DFT results

According to DFT-HSE06, fluorine incorporated on the oxygen sublattice (F_O) in α-gallium(III) oxide (space group R-3c, rhombohedral) (net charge +1 e) has a separation between the fluorine atom and each of its 2 nearest gallium atoms of 2.03 Å, a harmonic fluorine–gallium stretch constant for the 2 closest gallium atoms of 1.8 eV/Å², a F–Ga distance (3rd to 4th nearest Ga atoms) of 2.29 Å and a k_stretch(F–Ga) for the 3rd–4th nearest Ga of -0.9 eV/Å².